First-principles data

- gas-phase dissociation CuH(dmap) → CuH + dmap, dmap: 1-dimethylamino-2-propoxo: B2GP-PLYP-D3(BJ)//ωB97X-D3(BJ) (remark: not checked against measurements) BDE at 0 K 2.33 eV
- Co(PF₃) + PF₃ dissociation channel of the isolated Co(PF₃)₂ molecule: B2GP-PLYP-D3(BJ)//ωB97X-D3(BJ) (remark: not checked against measurements; the double hybrid and the other functionals disagree; spin-contaminated; an electronic state is unsure) BDE at 0 K 0.09 eV
- gas-phase dissociation BCl3(NCMe) → BCl3 + MeCN, NCMe: acetonitrile: CCSD(T)//ωB97X-D3(BJ) (remark: not checked against measurements) BDE at 0 K 0.31 eV
- cleavage of the IrBr–Br bond in gas-phase IrBr₂: PBE0-D3(BJ)//ωB97X-D3(BJ) (remark: not checked against measurements; includes a large, rough spin-orbit shift) BDE at 0 K 3.49 eV
- the gas-phase dissociation GeH(NH2)3 → GeH(NH2)2 + NH2: ωB97M-V//ωB97X-D3(BJ) (remark: not checked against measurements) BDE at 0 K 3.70 eV
- gas-phase dissociation SiMe(vinyl) → SiMe + C2H3: ωB97M-V//ωB97X-D3(BJ) (remark: not checked against measurements) BDE at 0 K 3.70 eV
- the gas-phase dissociation Ga(O2CH) → Ga + O2CH: ωB97M-V//ωB97X-D3(BJ) (remark: not checked against measurements) BDE at 0 K 4.81 eV
- cleavage of the MoI₃–I bond in gas-phase MoI₄: r²SCAN-D4//ωB97X-D3(BJ) (remark: not checked against measurements) BDE at 0 K 2.48 eV